* ordered K1.5Na0.5WO4 (C2/c): DFT-HSE06 calculated direct band gap 6.64 eV